Compound & Symmetry & Case & Theory & Remark & Stable dopant charge state q (the only one) [e] \\
\hline
InSb & - & interstitial O & r2SCAN+rVV10 with HSE06 band edges & a further charge may be stable; a lower state may be missing; this method missed its lab check & 0.00 \\
tetragonal HfO$_{2}$ & - & Er-for-Hf substitution & r2SCAN with HSE06 band edges & a further charge may be stable; this method missed its lab check & -1 \\
anatase TiO$_{2}$ & - & As-for-Ti substitution & r2SCAN with HSE06 band edges & a further charge may be stable; this method missed its lab check & 1 \\
α-As2Te3 & C2/m & Al on As's site, on the 4i site with 6 Te neighbours at a mean 2.88 Å & r2SCAN+rVV10 with HSE06 band edges & a further charge may be stable; this method missed its lab check & 0.00 \\
zinc blende Ge$_{0.5}$Si$_{0.5}$ & - & Hf-for-Ge substitution & HSE & - & 0.00 \\
rhombohedral GeTe & - & S-for-Te substitution & HSE & this method missed its lab check & 0.00 \\
HfSiO$_{4}$ & I4$_{1}$/amd, no. 141 & interstitial K & DD-RSH-CAM & a lower state may be missing; the carriers may be the host's own; a further charge may be stable; this method missed its lab check & 1 \\
Ge & - & substitutional Ti & HSE & a further charge may be stable; this method missed its lab check & 0.00 \\